Simulation summary

* pyrite-type ruthenium(IV) sulfide (Pa-3): r2SCAN+rVV10 calculated density 6.19 g/cm^3, energy relative to the most stable decomposition products -468 meV per atom, crystal binding energy relative to isolated atoms 5.02 eV/atom [experiment: density 6.22 g/cm³ (laurite, from X-ray cell), cohesive energy 4.87 eV per atom (heats of formation)]
* VBa2N3 (Cmce), start: r²SCAN: G0W0@r2SCAN lowest direct QP gap from one-shot GW starting from r2SCAN 2.58 eV, energy difference between the lowest direct and fundamental quasiparticle gaps (G₀W₀, r²SCAN starting point) 0.00 eV